DFT results

- hydroxylated α-Al2O3(0001), with 15.3 bridging OH per nm², Ge atom (bonded to 2 Cl, and to O of the surface) of intact adsorbed GeCl2, coverage 0.73 per nm²: r2SCAN on r2SCAN+rVV10 geometries Bader atomic charge q(Ge) in the electronic ground state 1.16 e, Bader charge on Ge in the core-hole state, including the charge of the hole 1.45 e, Bader electrons gained by the adsorbate upon core-hole creation (overestimates the charge transfer) 0.26
- Ge, P_{Ge}–O_{i} complex, defect charge +1, lattice constants taken from experiment: DFT-r2SCAN net Bader charge of one germanium atom located 2.5 Å from the centre of the defect 0.16 e, net Bader charge of one germanium atom located 2.6 Å from the centre of the defect 0.50 e, net Bader charge of one germanium atom located 2.7 Å from the centre of the defect 0.12 e, net Bader charge of one germanium atom located 2.8 Å from the centre of the defect 0.12 e, net Bader charge of one germanium atom located 3.7 Å from the centre of the defect 0.01 e, q_Bader(Ge) averaged over 3 atoms 3.8 Å from the defect center 0.00 e
- rutile GeO2 in P42/mnm, Y on Ge's site, charge -1, atom: Ge with 6 O at 1.82 to 1.94 Å, 2.9 Å from the defect: DFT-r2SCAN ground-state q_Bader(Ge) 2.60 e, Δq_Bader(Ge) relative to the pristine bulk 0.02 e
- Cl/Si0.5Ge0.5(100)-(2×1) with two Cl per dimer, one on each atom, surface Ge atom (bonded to Cl, 2 Ge and Si; 2.0 Å below the surface's top heavy atom): r2SCAN on r2SCAN+rVV10 geometries (remark: one random arrangement of the alloy) Bader atomic charge q(Ge) in the electronic ground state 0.43 e, Bader charge on Ge in the core-hole state, including the charge of the hole 0.08 e